Computed values

## amorphous Si3N4 with 4.3 NH2 and 4.3 NH per 100 Å² of surface, reaction [C2F3O2]* + Ru(tmm)(CO)3 → [C2F3O2]Ru(tmm)(CO)2* + CO (Ru(tmm)(CO)3 = tricarbonyl(trimethylenemethane)ruthenium) at a full inhibitor layer of CF3COOH (bound by CF3COOH + NH2* → C2O2F3* + NH3; 3.4 per nm²), 1.16 nm² cell, gas at 10 Pa
transition-state theory on optB88-vdW//r2SCAN+rVV10 results
remark: not checked against measurements; its edge-sharing tetrahedra may be unusually reactive; one patch of a glass that a learned potential made; the slab has a lower form; with estimated vibrations
decadic logarithm of the rate constant for release of the gaseous product from the surface in s⁻¹ at 250 °C: 12.9

## the third transition state in the aqueous cleavage of the Si-O bond of Si(OH)3-OSiH3 (a cluster model of SiO2) by HF, 1 further explicit water, etchant at 1 mol/L, associative path; at this point: Si-O breaks
B3LYP-D4/C-PCM results
Si–O_LG distance (LG: leaving group): 2.156 Å
abs(ν_imag): 69 cm-1

## model SiOCH: methylated a-SiO2, 2.8 Si-CH3 nm⁻², 1.4 OH nm⁻², reaction O-[C3H9Si]* + Ru(dmpd)2 → O-Ru(dmpd)* + [C3H9Si]dmpd (Ru(dmpd)2 = bis(2,4-dimethylpentadienyl)ruthenium) at a full inhibitor layer of (dimethylamino)trimethylsilane (bound by SiMe3(NMe2) + H* → SiC3H9* + C2H7N; 0.7 per nm²), 1.45 nm² cell
rev-vdW-DF2//r2SCAN+rVV10 results
remark: not checked against measurements; from a constrained structure, not a true saddle; one patch of a glass that a learned potential made; the slab may have a lower form
ETS relative to the separated reactants: 2.34 eV
activation barrier from the adsorbed state: 2.96 eV

## pristine Cu(111), reaction HfCl4 → HfCl3* + Cl* at a full inhibitor layer of butanethiol (bound by BuSH → C4H9S* + ½ H2; 6.1 per nm²), 1.48 nm² cell
r2SCAN+rVV10 results
remark: an inhibitor lifts off the surface, over an unknown barrier; includes a rearrangement of the surface; the inhibitors move aside, over an unknown barrier
reacting Hf–Cl bond distance at the saddle point: 3.44 Å
reacting Cl–Cu bond distance at the saddle point: 3.45 Å